La5Co2Te (space group Fmmm), Se at the Te position, 1-in-4 replacement; DFT-PBEsol; cell length a: 11.11 Å; lattice parameter b: 11.14 Å; unit-cell parameter c: 13.35 Å; average nearest-neighbor distance at the 10-coordinate dopant site: 3.298 Å; relative variation of the volume per atom: -1.526 %
WMo3Se4Te4 (space group Pmm2), In at the Mo position (site 3 of 3), 1-in-6 replacement; r2SCAN+rVV10; cell length a: 3.414 Å; lattice parameter b: 13.84 Å; unit-cell parameter c: 6.097 Å; average nearest-neighbor distance at the 6-coordinate dopant site: 2.838 Å; relative variation of the volume per atom: 3.117 %
TeS (space group P1), Br at the S position (site 1 of 3), Br doping level: 8.33%; r2SCAN+D3(BJ); cell length a: 4.241 Å; lattice parameter b: 4.465 Å; unit-cell parameter c: 10.30 Å; average nearest-neighbor distance at the 2-coordinate dopant site: 2.973 Å; relative variation of the volume per atom: 2.832 %
V2MoB6 (space group P6/mmm), Ti at the vanadium position, 1-in-6 replacement; DFT-PBEsol; cell length a: 5.228 Å; unit-cell parameter c: 3.069 Å; average nearest-neighbor distance at the 12-coordinate dopant site: 2.324 Å; relative variation of the volume per atom: 0.799 %
OsRuP4 (space group P2/m), Mn at the Ru position, 1-in-8 replacement; DFT-HSE06; cell length a: 5.084 Å; lattice parameter b: 2.879 Å; unit-cell parameter c: 5.883 Å; average nearest-neighbor distance at the 6-coordinate dopant site: 2.321 Å; relative variation of the volume per atom: -0.401 %
Ti6O (space group C2/m), C at the O position, 1-in-4 replacement; DFT-r2SCAN; cell length a: 5.113 Å; lattice parameter b: 8.856 Å; unit-cell parameter c: 4.752 Å; average nearest-neighbor distance at the 6-coordinate dopant site: 2.100 Å; relative variation of the volume per atom: 0.906 %
ScCo4Zn (space group F-43m), Mg substituting for Zn, 1 in 4; DFT-r2SCAN; cell length a: 6.789 Å; average nearest-neighbor distance at the 16-coordinate dopant site: 2.871 Å; relative variation of the volume per atom: 1.132 %
M-type lutetium tantalate (space group C2/c); DFT-HSE06; cell length a: 6.922 Å; lattice parameter b: 10.87 Å; unit-cell parameter c: 5.029 Å; crystal density: 9.723 g/cm^3; ⟨dNN⟩: 1.955 Å; conventional-cell β: 130.7 deg; vs measured: LuTaO4 (phase not stated): density 9.75 g/cm³
Cd5HgSe6 (space group R3), P substituting for Se (site 3 of 4), 1 in 12; DFT-r2SCAN; cell length a: 7.467 Å; unit-cell parameter c: 21.37 Å; average nearest-neighbor distance at the 4-coordinate dopant site: 2.508 Å; relative variation of the volume per atom: -1.108 %
YScPt4Al2 (space group P-6m2), Ni substituting for Al, 1 in 8; DFT-r2SCAN; cell length a: 4.274 Å; unit-cell parameter c: 8.960 Å; average nearest-neighbor distance at the 6-coordinate dopant site: 2.585 Å; relative variation of the volume per atom: -0.479 %
SrMg5 (space group P6/mmm); DFT-r2SCAN; cell length a: 6.205 Å; unit-cell parameter c: 5.018 Å
Al2B3P4As (space group R3m), Si at the P position (next to 3 B), 1-in-16 replacement; DFT-r2SCAN; cell length a: 3.479 Å; unit-cell parameter c: 44.23 Å; average nearest-neighbor distance at the 3-coordinate dopant site: 2.104 Å; relative variation of the volume per atom: -0.241 %